Compound & Case & Functional & Density of states within about 0.4 eV of the Fermi level [states/eV per atom] \\
\hline
η-Ti3Cu3O & Cl substituting for O, substituted fraction x = 1/4 & vdW-DF-cx & 0.915 \\